rhombohedral Na3H6TaO7 in R3, No. 146
functional: PBE
remark: doubtful
direction-averaged hole mass mh (harmonic mean): 4.870 m₀